BaAg3Ge [I4mm], on the lattice of BaAg3Pb / PBEsol / average distance from each atom to its closest neighbor: 2.863 Å / average distance from the Ge site to its 5 nearest neighbors: 2.698 Å
monoclinic Sc₂ZrPdPt₂ [C2/c], (001) biaxial strain, ε_∥ = +2%, ε_⊥ = 0 / r2SCAN / average distance from each atom to its closest neighbor: 2.779 Å / shortest Zr–neighbor distance in the first coordination shell: 2.764 Å / first-shell Zr bond distance (max.): 2.823 Å
rhombohedral InFeB₂O₆ [R3̄], +2% [112̄0] uniaxial strain, lateral dimensions fixed / HSE06 (remark: not the ground state) / average distance from each atom to its closest neighbor: 1.523 Å / shortest B–neighbor distance in the first coordination shell: 1.377 Å / first-shell B bond distance (max.): 1.380 Å
scheelite-type CaMoO4 [I41/a], +1% biaxial strain in the (110) plane, other dimensions held / HSE06 / average distance from each atom to its closest neighbor: 1.883 Å / shortest O–neighbor distance in the first coordination shell: 1.763 Å / first-shell O bond distance (max.): 1.764 Å
hexagonal Ca₂Cu₂AsSb [P6̄m2], (101̄0) biaxial strain, ε_∥ = +2.4%, ε_⊥ = 0 / r2SCAN / average distance from each atom to its closest neighbor: 2.725 Å / shortest Sb–neighbor distance in the first coordination shell: 2.508 Å / first-shell Sb bond distance (max.): 2.519 Å
trigonal LuMn₂Sb₂ [P3̄m1] / PBEsol / average distance from each atom to its closest neighbor: 2.674 Å / unit cell dimension a: 4.325 Å
orthorhombic ordered GaP₀.₆As₀.₄ [Imm2], in the Al₅P₃As₂ lattice / r2SCAN / average distance from each atom to its closest neighbor: 2.386 Å / average distance from the Ga site to its 4 nearest neighbors: 2.405 Å
SrHfO3 [R-3], on the lattice of CaHfO3 / r2SCAN / average distance from each atom to its closest neighbor: 2.084 Å / average distance from the Sr site to its 6 nearest neighbors: 2.438 Å
monoclinic YPb₂BiO₆ [C2/m], in the YPb₂SbO₆ lattice / r2SCAN / average distance from each atom to its closest neighbor: 2.176 Å / average distance from the Bi site to its 6 nearest neighbors: 2.072 Å
monoclinic MnHgCl₂ [C2/m], (010) biaxial strain, ε_∥ = +2.4%, ε_⊥ = 0 / PBEsol / average distance from each atom to its closest neighbor: 2.761 Å / shortest Mn–neighbor distance in the first coordination shell: 2.491 Å / first-shell Mn bond distance (max.): 2.522 Å
rhombohedral CdSn₂As₂ [R3̄m], sheared by +1.5% between the [112̄0] and [11̄00] axes / r2SCAN / average distance from each atom to its closest neighbor: 2.785 Å / shortest Sn–neighbor distance in the first coordination shell: 2.759 Å / first-shell Sn bond distance (max.): 2.762 Å
tetragonal BaSr₂Cd [I4/mmm], in the BaSr₂Zn lattice / r2SCAN / average distance from each atom to its closest neighbor: 3.646 Å / average distance from the Cd site to its 8 nearest neighbors: 3.511 Å
orthorhombic Ga₃AlPBi₃ [Pmm2], in the Ga₃AlPSb₃ lattice / r2SCAN / average distance from each atom to its closest neighbor: 2.557 Å / average distance from the Bi site to its 4 nearest neighbors: 2.644 Å
V2ZnN [R-3m], on the lattice of Ti2ZnN / r2SCAN / average distance from each atom to its closest neighbor: 2.230 Å / average distance from the V site to its 3 nearest neighbors: 2.019 Å
tetragonal Hf₂WPd [P4/mmm], +4.5% [110] uniaxial strain, lateral dimensions fixed / r2SCAN / average distance from each atom to its closest neighbor: 2.851 Å / shortest Hf–neighbor distance in the first coordination shell: 2.835 Å / first-shell Hf bond distance (max.): 3.411 Å
tetragonal CaRu₂GeAs [I4mm], (100) biaxial strain, ε_∥ = +1%, ε_⊥ = 0 / r2SCAN / average distance from each atom to its closest neighbor: 2.594 Å / shortest Ge–neighbor distance in the first coordination shell: 2.427 Å / first-shell Ge bond distance (max.): 2.745 Å